{"formula": "4H-SiC", "case": "defect pair of scandium replacing silicon and vanadium replacing silicon, on the quasi-cubic site of Si and the quasi-cubic site of Si, net spin 1 μB at charge +1 and 0 μB at charge 0, in a metastable form at charge 0", "xc": "HISS", "remark": "such values missed their lab check", "classical (Franck-Condon) emission energy for radiative electron capture at charge +1 [eV]": 2.83, "vertical excitation energy from the VBM to the defect level, initial charge state +1 [eV]": 0.85}
{"formula": "rutile GeO₂", "case": "silver replacing germanium (AgGe), net spin 1 μB at charge 0 and 2 μB at charge -1", "xc": "DFT-HSE06", "remark": "such energies were too low in their lab check", "classical (Franck-Condon) emission energy for radiative electron capture at charge 0 [eV]": 1.34, "Franck-Condon photoionization energy for electron release from charge -1 [eV]": 3.20, "vertical emission energy for radiative capture of a hole by the defect in charge state -1 [eV]": 0.58, "vertical excitation energy from the VBM to the defect level, initial charge state 0 [eV]": 2.43}
{"formula": "HfZrO₄", "sg": "Pc, No. 7", "case": "oxygen–zirconium divacancy (VO–VZr), on the O site with 1 Hf + 2 Zr neighbours at a mean 2.11 Å, net spin 0 μB at charge 0 and 1 μB at charge -1", "xc": "HISS", "remark": "one charge is never the lowest (negative U); such values missed their lab check", "classical (Franck-Condon) emission energy for radiative electron capture at charge 0 [eV]": 0.09}
{"formula": "zinc blende SiGe", "case": "defect pair of antimony replacing silicon and a silicon monovacancy (SbSi–VSi), an ordered alloy, net spin 2 μB at charge -1 and 1 μB at charge -2", "xc": "DFT-HSE06", "remark": "the same atoms are lower as another defect; the spin is unsure; a lower electronic state was found; it has rearranged away from the named sites; such energies were too low in their lab check", "classical (Franck-Condon) emission energy for radiative electron capture at charge -1 [eV]": 0.13, "vertical excitation energy from the VBM to the defect level, initial charge state -1 [eV]": 0.96}